Computed values

In-Ga-O in the amorphous phase (In:Ga at. ratio 3:1), In atom (bonded to 6 O; 3.90 Å from the defect) at interstitial H (charge +1; as a hydroxyl; nearest metals In at 2.6 Å, In at 2.7 Å, In at 2.8 Å, In at 2.9 Å and In at 3.0 Å) | LAK on r2SCAN geometries (remark: such values missed their lab check, which had only other elements; a learned potential made the glass; includes a lasting rearrangement of the glass) | ¹¹⁵In quadrupole coupling C_Q (eQV_zz/h): -236 MHz
underdense amorphous InGaZnO4 of density 5.53 g/cm³, In atom (with a share of the trapped electrons; neighbours O at 2.13, 2.23 and 2.30 Å; nearest metal Zn at 2.82 Å; 4.48 Å from the defect) at interstitial H (charge -1; as a hydroxyl; nearest metals Zn at 2.3 Å, Zn at 2.4 Å, Ga at 3.0 Å, In at 3.0 Å and Zn at 3.0 Å) | LAK on r2SCAN geometries (remark: such values missed their lab check, which had only other elements; a learned potential made the glass; metals trap two of the electrons, and in HSE06 such forms are almost never as stable as charge +1; includes a lasting rearrangement of the glass; the sign means little, as η is near 1) | ¹¹⁵In quadrupole coupling C_Q (eQV_zz/h): -317 MHz | quadrupolar asymmetry: 0.92
amorphous 10:1:1 indium-gallium-zinc oxide, In atom (bonded to 6 O; 2.53 Å from the defect) at interstitial H (charge -1; as a hydroxyl; nearest metals In at 2.4 Å, In at 2.5 Å, In at 2.5 Å, In at 2.6 Å and In at 3.1 Å) | LAK on r2SCAN geometries (remark: such values missed their lab check, which had only other elements; a learned potential made the glass; it may ionize in a larger cell; metals trap two of the electrons, and in HSE06 such forms are almost never as stable as charge +1; includes a lasting rearrangement of the glass) | ¹¹⁵In quadrupole coupling C_Q (eQV_zz/h): -159 MHz
In-Ga-O in the amorphous phase (In:Ga at. ratio 2:1), In atom (bonded to 5 O; to 6 O without the defect; 2.81 Å from the defect) at interstitial H (charge +1; as a hydroxyl; nearest metals Ga at 2.4 Å, In at 2.4 Å, Ga at 2.6 Å, Ga at 2.6 Å and In at 2.8 Å) | HSE06 on r2SCAN geometries (remark: such values missed their lab check, which had only other elements; a learned potential made the glass; includes a lasting rearrangement of the glass) | ¹¹⁵In quadrupole coupling C_Q (eQV_zz/h): -269 MHz
amorphous 2:2:1 indium-gallium-zinc oxide, In atom (bonded to 5 O; 3.52 Å from the defect) at interstitial H (charge +1; as a hydroxyl; nearest metals Ga at 2.4 Å, Zn at 2.5 Å, Ga at 2.5 Å, Ga at 2.8 Å and In at 2.9 Å) | r²SCAN (remark: such values missed their lab check, which had only other elements; a learned potential made the glass; includes a lasting rearrangement of the glass) | ¹¹⁵In quadrupole coupling C_Q (eQV_zz/h): 311 MHz | quadrupolar asymmetry: 0.20
amorphous 3:1:1 indium-gallium-zinc oxide, In atom (bonded to 5 O; 3.70 Å from the defect) at an O vacancy (charge 0; the missing O was bonded to 2 In, 1 Ga and 1 Zn; nearest metals In at 1.4 Å, Ga at 1.7 Å, Zn at 2.5 Å, In at 2.5 Å and In at 3.7 Å) | LAK on r2SCAN geometries (remark: such values missed their lab check, which had only other elements; a learned potential made the glass) | ¹¹⁵In quadrupole coupling C_Q (eQV_zz/h): 181 MHz
amorphous 1:2:1 indium-gallium-zinc oxide, In atom (bonded to 6 O at 2.09 to 2.28 Å), defect-free, quenched sample 3 | r²SCAN (remark: such values missed their lab check, which had only other elements; a learned potential made the glass) | ¹¹⁵In quadrupole coupling C_Q (eQV_zz/h): 131 MHz | quadrupolar asymmetry: 0.61
amorphous 4:2:3 indium-gallium-zinc oxide, In atom (bonded to 6 O at 2.09 to 2.51 Å), defect-free, quenched sample 1 | r2SCAN with semicore states (remark: such values missed their lab check, which had only other elements; a learned potential made the glass) | ¹¹⁵In quadrupole coupling C_Q (eQV_zz/h): -258 MHz
amorphous 2:1:2 indium-gallium-zinc oxide, In atom (neighbours O at 2.03, 2.04, 2.10, 2.22 and 2.53 Å; nearest metal Zn at 3.04 Å; 2.27 Å from the defect) at an O vacancy (charge +2; the missing O was bonded to 2 In and 2 Zn; nearest metals Zn at 1.8 Å, In at 2.3 Å, Zn at 2.9 Å, In at 2.9 Å and Zn at 3.2 Å) | LAK on r2SCAN geometries (remark: such values missed their lab check, which had only other elements; a learned potential made the glass) | ¹¹⁵In quadrupole coupling C_Q (eQV_zz/h): -374 MHz | quadrupolar asymmetry: 0.54
amorphous 5:1:3 indium-gallium-zinc oxide, In atom (bonded to 6 O; 3.83 Å from the defect) at an O vacancy (charge 0; the missing O was bonded to 2 In, 1 Ga and 1 Zn; nearest metals In at 1.6 Å, In at 2.0 Å, Zn at 2.5 Å, Ga at 2.8 Å and Zn at 3.6 Å) | r²SCAN (remark: such values missed their lab check, which had only other elements; a learned potential made the glass; the sign means little, as η is near 1) | ¹¹⁵In quadrupole coupling C_Q (eQV_zz/h): 132 MHz | quadrupolar asymmetry: 0.95
amorphous 2:1:1 indium-gallium-zinc oxide, In atom (bonded to 6 O at 2.13 to 2.33 Å), defect-free, quenched sample 5 | r²SCAN (remark: such values missed their lab check, which had only other elements; a learned potential made the glass) | ¹¹⁵In quadrupole coupling C_Q (eQV_zz/h): -135 MHz | quadrupolar asymmetry: 0.65
In2O3 with an amorphous structure, In atom (bonded to 7 O; 3.72 Å from the defect) at an O vacancy (charge 0; the missing O was bonded to 3 In; nearest metals In at 1.8 Å, In at 1.8 Å, In at 2.5 Å, In at 3.4 Å and In at 3.7 Å) | LAK on r2SCAN geometries (remark: such values missed their lab check, which had only other elements; a learned potential made the glass) | ¹¹⁵In quadrupole coupling C_Q (eQV_zz/h): -85 MHz
amorphous In-Ga oxide (In:Ga = 1:5), In atom (bonded to 5 O and 1 H; to 6 O without the defect; 2.08 Å from the defect) at an O vacancy holding one H (charge -1; as H on metal; the missing O was bonded to 1 In and 3 Ga; nearest metals Ga at 1.5 Å, Ga at 2.1 Å, Ga at 2.1 Å, In at 2.3 Å and In at 3.5 Å) | HSE06 on r2SCAN geometries (remark: such values missed their lab check, which had only other elements; a learned potential made the glass; metals trap two of the electrons, and in HSE06 such forms are almost never as stable as charge +1) | ¹¹⁵In quadrupole coupling C_Q (eQV_zz/h): 208 MHz
amorphous In-Ga-Zn oxide (In:Ga:Zn = 1:3:2), In atom (bonded to 5 O at 2.06 to 2.22 Å), defect-free, quenched sample 7 | HSE06 on r2SCAN geometries (remark: such values missed their lab check, which had only other elements; a learned potential made the glass) | ¹¹⁵In quadrupole coupling C_Q (eQV_zz/h): -99 MHz
amorphous 4:1:1 indium-gallium-zinc oxide, In atom (bonded to 6 O at 2.06 to 2.44 Å), defect-free, quenched sample 1 | r2SCAN with semicore states (remark: such values missed their lab check, which had only other elements; a learned potential made the glass) | ¹¹⁵In quadrupole coupling C_Q (eQV_zz/h): -263 MHz
In-Zn-O in the amorphous phase (In:Zn at. ratio 5:1), In atom (bonded to 6 O at 2.05 to 2.38 Å), defect-free, quenched sample 1 | LAK on r2SCAN geometries (remark: such values missed their lab check, which had only other elements; a learned potential made the glass) | ¹¹⁵In quadrupole coupling C_Q (eQV_zz/h): -277 MHz
amorphous 1:1:2 indium-gallium-zinc oxide, In atom (bonded to 5 O; 2.16 Å from the defect) at an O vacancy (charge 0; the missing O was bonded to 2 In and 2 Zn; nearest metals Zn at 1.7 Å, In at 2.2 Å, In at 2.6 Å, Zn at 3.0 Å and Ga at 3.1 Å) | HSE06 on r2SCAN geometries (remark: such values missed their lab check, which had only other elements; a learned potential made the glass) | ¹¹⁵In quadrupole coupling C_Q (eQV_zz/h): -190 MHz
amorphous In-Ga-Zn oxide (In:Ga:Zn = 3:1:2), In atom (bonded to 6 O at 2.12 to 2.25 Å), defect-free, quenched sample 5 | r2SCAN with semicore states (remark: such values missed their lab check, which had only other elements; a learned potential made the glass) | ¹¹⁵In quadrupole coupling C_Q (eQV_zz/h): -184 MHz